[PBEsol ΔSCF on r²SCAN+rVV10 geometries] bare Cu(111), surface Cu atom (bonded to 9 Cu, and to F of the adsorbate; level with the adsorbate-free surface's top heavy atom; one of 5 alike) beside intact adsorbed SnF4, coverage 1.14 per nm² (remark: its lab check passed, but had no case like this; partly dissociated, with a bond stretched by over 18%): binding energy of the Cu 2p3/2 photoemission line (zero at the Fermi level, calibrated using one measured line) = 932.39 eV, ΔBE(Cu 2p3/2) vs. the substrate peak = -0.42 eV